First-principles data

At the r2SCAN meta-GGA level, La4Pd5Cu2 (P2/m) shows a shortest Cu–Cu distance of 2.39 Å, a first-neighbor distance r(Pd–Cu) of 2.59 Å, a shortest Pd–Pd distance of 2.86 Å and a first-neighbor distance r(La–Pd) of 2.94 Å. According to r2SCAN meta-GGA, Ra2LaBiO6 (R-3) has a r²SCAN bandgap excluding SOC of 2.74 eV.